With PET-OMat-S (machine-learned potential), we obtain for L10 AuCu (-1.6% strain applied along the [001] axis) a lowest zone-center optical phonon frequency (negative if imaginary) of 151.7 cm-1.

With SevenNet-0 (machine-learned potential), we obtain for monoclinic Ba2O5I (C2, no. 5) (cell parameters taken from Sr2O5I) a lowest zone-center optical phonon frequency (negative if imaginary) of 22.12 cm-1.

With GFN1-xTB (tight binding), we obtain for tetragonal ordered GaAs0.8Sb0.2 (I-4m2, no. 119) (cell parameters taken from In5As4Sb) a lowest zone-center optical phonon frequency (negative if imaginary) of 39.96 cm-1.

With DFT-r2SCAN, we obtain for rhombohedral InAlS3 (R3c, no. 161) (-3% strain applied along the [0001] axis) a lowest zone-center optical phonon frequency (negative if imaginary) of 90.06 cm-1, an isotropic average of the lattice thermal conductivity tensor at 300 K of 4.009 W/m·K, an in-plane (⊥ c) lattice thermal conductivity at 300 K of 3.647 W/m·K, a phonon thermal conductivity along the c-axis at 300 K of 4.731 W/m·K and an average κL at 300 K (isotopically pure) of 4.016 W/m·K.

With PET-OMat-S (machine-learned potential), we obtain for monoclinic Ti2VCN2 (Cm, no. 8) a lowest zone-center optical phonon frequency (negative if imaginary) of 231.0 cm-1.

With PET-MAD-S 1.6 (machine-learned potential), we obtain for orthorhombic ScInSnAl (Pmmm, no. 47) a lowest zone-center optical phonon frequency (negative if imaginary) of 93.26 cm-1.

Calculations on hexagonal Ni3Sn (P63/mmc, no. 194) (-1.6% (10-10) biaxial strain) with SevenNet-l3i5 (machine-learned potential) yield a lowest zone-center optical phonon frequency (negative if imaginary) of 79.85 cm-1.

Calculations on tetragonal CuAl2BiSe2 (I-4m2, no. 119) with DFT-r2SCAN yield a lowest zone-center optical phonon frequency (negative if imaginary) of 49.21 cm-1, an isotropic average of the lattice thermal conductivity tensor at 300 K of 7.749 W/m·K, an in-plane (⊥ c) lattice thermal conductivity at 300 K of 9.096 W/m·K and an average κL at 300 K (isotopically pure) of 7.797 W/m·K.

Calculations on BeHg2ZnTe4 (R3m) (+2.4% biaxial strain in the (10-10) plane, other dimensions held) with MACE-MPA-0 (machine-learned potential) yield a lowest zone-center optical phonon frequency (negative if imaginary) of 22.92 cm-1.

Calculations on tetragonal ZrNb2W (P4/mmm, no. 123) with DFT-PBEsol yield a lowest zone-center optical phonon frequency (negative if imaginary) of 103.7 cm-1, a ρab (phonon-limited, 300 K) of 23.78 uOhm cm, a 300 K lattice-scattering resistivity along c of 37.08 uOhm cm, an electron-phonon coupling constant λ of 1.121 and an average distance an electron travels between collisions at 300 K of 2.676 nm.

Calculations on rhombohedral MoAu3 (R-3m, no. 166) (cell parameters taken from MoPd3) with MACE-MPA-0 (machine-learned potential) yield a lowest zone-center optical phonon frequency (negative if imaginary) of 63.98 cm-1.

With MACE-MPA-0 (machine-learned potential), we obtain for Na2CdGeS4 (I-4) a lowest zone-center optical phonon frequency (negative if imaginary) of 72.89 cm-1.

Calculations on tetragonal Hf2Mn (I4/mmm, no. 139) with DFT-PBEsol yield a lowest zone-center optical phonon frequency (negative if imaginary) of 83.39 cm-1.

With PET-OMat-S (machine-learned potential), we obtain for FeNbF6 (Fm-3m) a lowest zone-center optical phonon frequency (negative if imaginary) of 29.10 cm-1.

With DFT-r2SCAN, we obtain for tetragonal KSe8 (I4/mmm, no. 139) a lowest zone-center optical phonon frequency (negative if imaginary) of -101.8 cm-1.

Calculations on HgO (P3221) with BLYP+D3(BJ) yield a lowest zone-center optical phonon frequency (negative if imaginary) of 37.53 cm-1.